## Bi2Si3O9 (P63/m), Sr substituting for Bi, 1 in 4
GGA-PBEsol results
total spin magnetic moment of the cell: 0.968 μ_B
largest single-site spin moment (m_max): 0.138 μ_B